Simulation summary

With r²SCAN+rVV10, we obtain for hydroxylated monoclinic HfO2(001), with 7.6 bridging OH per nm², after adsorbing 3.8 HCl per nm² (1.05 nm² cell) (remark: from a provisional projection) an average ICOHP of the Cl-Hf bonds for added Cl coordinated to 1 Hf of -3.62 eV and an average Cl–Hf ICOBI of added Cl atoms coordinated to 1 Hf of 0.57.